DFT results

Crystal	Space group	System	Functional	Remark	Substitution energy [eV]
pyrite-type palladium pernitride	-	Ir at the Pd position, 1/16 substitution	DFT-PBEsol	doubtful	-0.3
ScOF	P41212	P substituting for O, 1 in 16	DFT-HSE06	-	7.6
AgCuGa	P-6m2	Ge substituting for Ga, 1 in 12	DFT-HSE06	doubtful: it includes the strain energy of another functional's geometry	0.6
Cu3Au-type MnPt3	-	Pd at the Mn position, 1/8 substitution	DFT (LDA)	doubtful: it includes the strain energy of another functional's geometry	1.1